Ta on Ti's site at the prismatic ⟨a⟩ edge dislocation in Ti in P63/mmc (Burgers vector 1/3⟨11-20⟩, line along [0001], glide plane (1-100), one defect per 9.2 Å of line) was studied in GGA-PBEsol, where its distance between Ta and its closest neighboring atom in the bulk equals 2.86 Å and its Löwdin partial charge of Ta in bulk material equals -0.27 e.